First-principles data

Within r²SCAN ΔSCF on r²SCAN+rVV10 geometries, a surface Ni atom (bonded to 6 Si, and to Nb of the adsorbate; 1.3 Å below the adsorbate-free surface's top heavy atom; one of 2 alike) beside reacted NbCl5 (split into Cl3Nb (on Ni and Si), Cl (on Si) and Cl (on Ni and Si)) on pristine NiSi(010) in the Pnma setting with b as the smallest lattice parameter (surface coverage 0.89 nm⁻²) (remark: its lab check passed, but had no case like this; the thin slab distorts; the surface is metastable, as it has a lower form; its calibration, in a metal, may not carry over; other products may be lower) is found to have a binding energy of the Ni 2p3/2 photoemission line (zero at the Fermi level, calibrated using one measured line) of 853.14 eV.